DFT results

Compound  Space group  System  Method  Result
CaFeRhP2  No. 119  -  MACE-MPA-0 (machine-learned potential)  enthalpy of formation -0.89 eV per atom
PNO  No. 24  -  PBEsol  harmonic mean of the directional hole effective masses 2.072 mₑ; VRH shear modulus G 52.72 GPa; VRH Young's modulus 116.7 GPa; VRH Poisson's ratio 0.107; longitudinal wave speed cL in a polycrystal 6.682 km s⁻¹
HgPbMn2Te4  No. 12  using the HgPbZn2Te4 cell parameters  r²SCAN  density of electronic states g(E) within roughly 0.2 eV on either side of the Fermi level 0.401 states/eV per atom; electron spin polarization in an energy window around EF 39.73 %; highest spin moment of any atom 4.271 μ_B
MgZnAg4Si2S8  Amm2  -  r²SCAN  cell parameter a 7.571 angstrom; unit-cell parameter b 7.563 angstrom; lattice parameter c 11.83 angstrom; mass per unit volume 4.089 g/cm^3; average nearest-neighbour interatomic distance 2.272 angstrom
CoNi2Pt3Al6  No. 6  -  HSE06  enthalpy of formation -0.85 eV per atom
YTaGa  No. 129  -  HISS  calculated band gap Eg 0.00 eV
ScNbRu  Pmmm  -  PET-OMat-S (machine-learned potential)  lowest optical phonon frequency at Γ (imaginary shown as negative) 90.39 cm-1
InVO4  No. 88  shear strain of +4.5% between the [100] and [001] directions  HSE06  calculated band gap Eg 3.20 eV